Simulation summary

Compound, System, Method, Remark, Result
amorphous SiO2 slab terminated with OH at an areal density of 4.1 nm⁻², "etch step (*O)3SiF + HCl(g) + H2O(g) → (*O)2SiClF + *OH + H2O(g) (HCl breaking the Si-O back bond, with H2O as the proton's relay), at the Si that starts bonded to F at 1.58, O at 1.60, O at 1.61 and O at 1.63 Å, whose 1.63 Å bond breaks, 1.45 nm² cell", RPBE//r2SCAN+rVV10, "r2SCAN+rVV10 missed its lab check on barriers; a lower path may exist; one patch of a glass that a learned potential made; one site of one small amorphous model; the reference surface relaxed to a lower form; the surface is metastable, as it has a lower form", "activation barrier (from the adsorbed state) 1.09 eV; transition-state energy (relative to the separated reactants) 0.96 eV; reverse barrier (from the adsorbed products) 1.93 eV; overall barrier (largest rise from any state to a later one, desorption included) 1.21 eV"
Si(100)-(2×1) with Cl-Si-Si-Cl surface dimers (one Cl per dimer atom), "reaction GeH4 → GeH3* + H* (opening one of the surface's Si-Si bonds), 1.18 nm² cell", ωB97M-V//r2SCAN+rVV10, "r2SCAN+rVV10 missed its lab check on barriers; an approximate top, which may be no true saddle", activation barrier (from the adsorbed state) 2.35 eV; transition-state energy (relative to the separated reactants) 2.19 eV